Computed values

We ran r2SCAN on AgYbSb [P6$_{3}$mc] and found that its magnetic moment is 0.00 μB per atom. We ran HSEsol on Au$_{3}$KS$_{2}$ [R-3m] and found that its theoretical least direct gap is 2.19 eV and its density is 6.74 g/cm³. When rock-salt SrS [Fm-3m] is calculated with a fit to the RPA's screening (on r2SCAN's bands), the inverse range of the screening is 1.25 Å⁻¹. We ran r2SCAN+U on NiKO$_{3}$ [P6$_{3}$/mmc] and found that its density is 3.52 g/cm³ and its states at Fermi level is 0.81 per eV per atom.